DFT results

Crystal	System	Functional	Remark	ΔE_ads, reactive, from the gas phase (exothermic < 0) [eV]
AlMe3 adsorbed on Si(100)-(2×1), with one F on each dimer atom	coverage 0.85 per nm², reacted: split into AlC2H6F (with F from the surface, on F) and CH3 (on Si), 1 Al-C bond opened	r²SCAN+rVV10	not checked against measurements; counts from the monomer, though the vapour can be largely dimers; other products may be lower	-2.27